We ran GGA-PBEsol on MgLa$_{6}$Al (P4/mmm, #123) and found that its density of states within about 0.2 eV of the Fermi level is 1.285 states/eV per atom, its shear modulus (Hill average) is 21.42 GPa, its Young's modulus (Hill average) is 54.15 GPa, its elastic constant C11 is 60.23 GPa, its elastic constant C12 is 28.29 GPa and its elastic constant C13 is 27.01 GPa.

When HfZrTi2O8 (C222) (-2% biaxial strain in the (100) plane) is calculated with GGA-PBE, the volume is 13 Å³ per atom.

When Mn$_{2}$FePtNi$_{12}$ (Pmmm, #47) (ε$_{biax}$ = +1% in the (010) plane) is calculated with GGA-PBEsol, the longest distance from Fe to its first shell of neighbours is 2.515 Å and the strain normal to the (010) plane is -1.191 %.

We ran GGA-PBE on Co2Ni2Cu4Al7 (P3m1) and found that its formation energy is -0.1 eV per atom.